First-principles data

With r2SCAN with HSE06 band edges + a polaron self-interaction correction, we obtain for Ta-site Pd (PdTa) in ferroelectric LiTaO3 (space group R3c, no. 161) (remark: less sure for a partly filled d or f shell; a charge may not be stable; the host's gap is unsure) a (0/+) CTL above the VBM of 1.25 eV, a (0/+) CTL below the CBM of 4.19 eV, a (-/0) CTL above the VBM of 1.35 eV and a (-/0) CTL below the CBM of 4.08 eV.
Calculations on Nb-site Na (NaNb) in B-Nb2O5 with HSE06 hybrid DFT (remark: the host's gap is unsure) yield a (-/0) CTL above the VBM of 1.75 eV, a (-/0) CTL below the CBM of 2.33 eV, a (4-/-) CTL above the VBM of 1.82 eV and a (4-/-) CTL below the CBM of 2.26 eV.
With HSE06 hybrid DFT, we obtain for Al on Si's site next to Zr on Si's site in alpha-quartz SiO2 (space group P3221) (net spin 1 μB at charge 0 and 0 μB at charge -1) (remark: the pair isn't bound at some charges) a (-/0) CTL above the VBM of 1.62 eV and a (-/0) CTL below the CBM of 6.20 eV.
Calculations on a Ni interstitial defect adjacent to a N substitutional (Ni_i–N_Si) in diamond cubic Si (space group Fd-3m, no. 227) (net spin 1 μB at charge 0 and 0 μB at charge -1) with HSE06 hybrid DFT yield a (-/0) CTL above the VBM of 0.49 eV and a (-/0) CTL below the CBM of 0.65 eV.